Calculated properties

tetragonal lead titanate, point defect Moᵢ by DD-RSH-CAM -> nearest-neighbor Mo-O distance (charge state +1) 2.06 angstrom, nearest-neighbor Mo-O distance (charge state 0) 2.06 angstrom